First-principles data

crystal & case & theory & remark & activation barrier from the adsorbed reactant [eV] \\
\hline
reaction Sc(acac)* → Sc* + acac* on Al/Sc-terminated Al3Sc(111) & acac: acetylacetonate & rev-vdW-DF2 & this method missed its lab check; an earlier saddle may be higher & 1.82 \\